Computed values

LDA+U run on MgInAlTe4 in I-4 finished: calculated band gap = 1.38 eV
HSE run on MgAs₂O₆ in No. 162, uniaxial [11-20] strain of -2.4%, laterally clamped finished: calculated band gap = 5.80 eV
HSEsol run on TlSbTeO₆ in No. 149, (0001)-plane biaxial strain: +2% finished: calculated band gap = 2.44 eV
HSE03 run on CsLi₂BiBr₆ in No. 148, (10-10)-plane biaxial strain: +1% finished: calculated band gap = 4.02 eV
HSE run on rubidium bisulfide in No. 11, at the lattice parameters of CsHS finished: calculated band gap = 3.89 eV
GW (G0W0 from r2SCAN) run on Ag₃H₂F in No. 139 finished: calculated band gap = 1.37 eV
LDA run on AuAg in Pmma finished: calculated band gap = 0.00 eV
HSE run on NaLi₂YP₂ in No. 164, at the lattice parameters of NaLi₂AcP₂ finished: calculated band gap = 1.22 eV
vdW-DF-C09 run on Ba₃Ga₂O₆ in No. 139 finished: calculated band gap = 0.76 eV
LDA run on Ti₆AuPd in No. 200 finished: calculated band gap = 0.00 eV
LDA run on Al3InNP2As in Pm finished: calculated band gap = 0.00 eV
PBEsol+D3(BJ) run on K₃H₂F in No. 164 finished: calculated band gap = 3.36 eV